Calculated properties

When Hf3ZrCN3 (#107) (same cell size and shape as Hf3TiCN3) is calculated with r2SCAN, the density of states within about 0.2 eV of the Fermi level is 0.244 states/eV per atom. When VWAgPt (#47) is calculated with LDA, the density of states within about 0.2 eV of the Fermi level is 1.030 states/eV per atom and the mean Fermi velocity is 3.265 10⁵ m/s. We ran LDA on CaMg4Ge3 (#123) and found that its density of states within about 0.2 eV of the Fermi level is 0.223 states/eV per atom. When Fe2CoGe (P4/mmm) (+1% biaxial strain in the (100) plane) is calculated with BEEF-vdW, the density of states within about 0.2 eV of the Fermi level is 0.865 states/eV per atom, the mean Fermi velocity is 2.079 10⁵ m/s, the spin polarisation near the Fermi level is -63.89 %, the largest spin moment on one atom is 2.418 μB, the energy relative to the unstrained cell is 0.571 meV/atom and the mean in-plane stress, positive in tension is 0.760 GPa.